Calculated properties

a-InGaZnO₄ cooled at a rate of 270 × 10¹² K/s, O atom (bonded to 2 In and 1 Ga at 1.84 to 2.19 Å), quenched structure 3, no defects by r2SCAN with semicore states (remark: such values missed their lab check; a learned potential made the glass) -> oxygen-17 quadrupolar coupling C_Q 4.15 MHz
amorphous In-Ga-Zn oxide (In:Ga:Zn = 3:1:2), O atom (bonded to 2 In, 1 Ga and 1 Zn; 3.05 Å from the defect) at an O vacancy (charge 0; the missing O was bonded to 1 In, 1 Ga and 2 Zn; nearest metals Ga at 1.7 Å, Zn at 1.8 Å, Zn at 1.9 Å, In at 2.6 Å and Ga at 3.3 Å) by r2SCAN (remark: such values missed their lab check; a learned potential made the glass) -> oxygen-17 quadrupolar coupling C_Q 3.49 MHz, asymmetry parameter of the nuclear quadrupole interaction 0.88
amorphous In-Zn-O with In:Zn = 1:1, O atom (neighbours Zn at 2.02 Å (which has 3 O), Zn at 2.03 Å (5 O), In at 2.06 Å (5 O), In at 2.15 Å (5 O); 2.67 Å from the defect) at an O vacancy (charge 0; the missing O was bonded to 3 In and 1 Zn; nearest metals Zn at 1.8 Å, In at 2.0 Å, In at 2.5 Å, In at 2.7 Å and Zn at 2.8 Å) by LAK on r2SCAN geometries (remark: such values missed their lab check; a learned potential made the glass) -> oxygen-17 quadrupolar coupling C_Q -2.46 MHz, asymmetry parameter of the nuclear quadrupole interaction 0.80
amorphous In-Ga-Zn oxide (In:Ga:Zn = 2:3:1), O atom (bonded to 1 In and 2 Ga; 3.91 Å from the defect) at an O vacancy (charge +2; the missing O was bonded to 1 In and 2 Ga; nearest metals Ga at 2.2 Å, In at 2.3 Å, Ga at 2.4 Å, Ga at 3.4 Å and Zn at 3.5 Å) by r2SCAN (remark: such values missed their lab check; a learned potential made the glass) -> oxygen-17 quadrupolar coupling C_Q 3.37 MHz, asymmetry parameter of the nuclear quadrupole interaction 0.41
amorphous multicomponent oxide with In, Ga and Zn cations in a mole ratio of 5:1:3, O atom (bonded to 3 In and 1 Zn at 2.07 to 2.23 Å), quenched structure 3, no defects by HSE06 on r2SCAN geometries (remark: such values missed their lab check; a learned potential made the glass) -> oxygen-17 quadrupolar coupling C_Q 2.30 MHz
amorphous multicomponent oxide with In, Ga and Zn cations in a mole ratio of 1:3:2, O atom (bonded to 1 Ga and 3 Zn; 2.30 Å from the defect) at interstitial H (charge +1; as a hydroxyl; nearest metals Ga at 2.3 Å, Zn at 2.4 Å, Zn at 2.7 Å, Zn at 2.7 Å and Ga at 3.2 Å) by LAK on r2SCAN geometries (remark: such values missed their lab check; a learned potential made the glass) -> oxygen-17 quadrupolar coupling C_Q 2.69 MHz
amorphous In-Ga-Zn oxide (In:Ga:Zn = 2:1:2), O atom (bonded to 2 In and 2 Zn at 1.97 to 2.19 Å), defect-free, quenched sample 1 by HSE06 on r2SCAN geometries (remark: such values missed their lab check; a learned potential made the glass) -> oxygen-17 quadrupolar coupling C_Q -2.26 MHz
amorphous multicomponent oxide with In, Ga and Zn cations in a mole ratio of 1:1:2, O atom (bonded to 2 Ga and 1 Zn at 1.82 to 2.06 Å), quenched structure 2, no defects by r2SCAN with semicore states (remark: such values missed their lab check; a learned potential made the glass) -> oxygen-17 quadrupolar coupling C_Q -4.56 MHz
amorphous multicomponent oxide with In, Ga and Zn cations in a mole ratio of 4:1:1, O atom (bonded to 1 In, 1 Ga and 1 Zn at 1.85 to 2.15 Å), quenched structure 2, no defects by r2SCAN with semicore states (remark: such values missed their lab check; a learned potential made the glass) -> oxygen-17 quadrupolar coupling C_Q 4.69 MHz
amorphous Ga₂O₃, O atom (bonded to 3 Ga; 2.37 Å from the defect) at an O vacancy (charge +2; the missing O was bonded to 3 Ga; nearest metals Ga at 2.4 Å, Ga at 2.4 Å, Ga at 3.0 Å, Ga at 3.2 Å and Ga at 3.5 Å) by LAK on r2SCAN geometries (remark: such values missed their lab check; a learned potential made the glass; includes a lasting rearrangement of the glass) -> oxygen-17 quadrupolar coupling C_Q 5.02 MHz
amorphous multicomponent oxide with In, Ga and Zn cations in a mole ratio of 4:2:3, O atom (bonded to 1 In and 2 Zn at 1.90 to 1.98 Å), quenched structure 2, no defects by r2SCAN (remark: such values missed their lab check; a learned potential made the glass) -> oxygen-17 quadrupolar coupling C_Q 4.95 MHz, asymmetry parameter of the nuclear quadrupole interaction 0.42
amorphous multicomponent oxide with In, Ga and Zn cations in a mole ratio of 1:4:1, O atom (bonded to 1 In and 2 Ga; 2.88 Å from the defect) at an O vacancy holding two H (charge 0; as two H on metals; the missing O was bonded to 1 In and 2 Ga; nearest metals Ga at 2.1 Å, Ga at 2.4 Å, In at 2.5 Å, Ga at 2.9 Å and Ga at 3.3 Å) by r2SCAN (remark: such values missed their lab check; a learned potential made the glass) -> oxygen-17 quadrupolar coupling C_Q 4.16 MHz, asymmetry parameter of the nuclear quadrupole interaction 0.36